First-principles data

With PET-MAD-S 1.6 (machine-learned potential), we obtain for Se at the P position in YPt$_{3}$P in Pm (1-in-6 replacement) a substitution energy E$_{sub}$ of 1.75 eV.
Calculations on Lu at the Ba position in K2NiF4-type Ba$_{2}$ZrO$_{4}$ (1-in-10 replacement) with PET-OMat-S (machine-learned potential) yield a substitution energy E$_{sub}$ of -0.33 eV.
Calculations on Pb at the Bi position in Pt$_{5}$GaBi in P4/mmm (1-in-4 replacement) with TM yield a substitution energy E$_{sub}$ of 0.03 eV.
With DFT-HSE06, we obtain for Ga at the Zn position (next to 4 Ta and 8 Zn) in TaZn$_{3}$ in P4/mmm (1-in-24 replacement) a substitution energy E$_{sub}$ of 0.18 eV.
Calculations on Co substituting for Ir in ZrIrRhIn in I-4m2 (1 in 8) with PET-OMat-S (machine-learned potential) yield a substitution energy E$_{sub}$ of 0.93 eV.
With PET-OMat-S (machine-learned potential), we obtain for Al at the Ga position (site 3 of 4) in Ga$_{6}$PSb$_{5}$ in Pmm2 (1-in-24 replacement) a substitution energy E$_{sub}$ of 0.01 eV.
With SOGGA, we obtain for Pb at the Ga position in Zr$_{4}$GaGe$_{7}$ in C2 (1-in-4 replacement) (remark: doubtful: it includes the strain energy of another functional's geometry) a substitution energy E$_{sub}$ of 1.31 eV.
Calculations on Ga substituting for B in Al6BAs7 in R3m (1 in 4) with DFT-PBEsol yield a substitution energy E$_{sub}$ of -2.29 eV.
With SevenNet-l3i5 (machine-learned potential), we obtain for Ag at the Au position (site 1 of 3) in Sr$_{2}$Au$_{4}$ZnAl$_{3}$ in C222 (1-in-12 replacement) a substitution energy E$_{sub}$ of 0.76 eV.
Calculations on In at the Pd position (site 2 of 3) in Zr$_{3}$Pd$_{4}$ in R$\bar{3}$ (1-in-16 replacement) with DFT-PBEsol yield a substitution energy E$_{sub}$ of 0.91 eV.
With DFT-PBEsol, we obtain for Cu at the Pt position in WPt$_{4}$ in C2/m (1-in-24 replacement) a substitution energy E$_{sub}$ of 0.10 eV.
Calculations on P at the S position in CdZnSSe in P$\bar{4}$m2 (1-in-8 replacement) with PET-OMAD-S (machine-learned potential) yield a substitution energy E$_{sub}$ of 1.92 eV.
With r²SCAN+SOC, we obtain for Mo substituting for Rh in TiRh3 in Pm-3m (1 in 24) a substitution energy E$_{sub}$ of 0.94 eV.
With PET-OMat-S (machine-learned potential), we obtain for Mn at the Hf position in HfCuSn in P4/nmm (1-in-8 replacement) a substitution energy E$_{sub}$ of 1.35 eV.
Calculations on Pt at the Co position in VCo$_{3}$ in Pm$\bar{3}$m (1-in-24 replacement) with GAM yield a substitution energy E$_{sub}$ of -0.46 eV.
With DFT-r2SCAN, we obtain for Zr at the Ti position in TiTa$_{2}$Nb$_{5}$ in I4/mmm (1-in-4 replacement) a substitution energy E$_{sub}$ of 0.23 eV.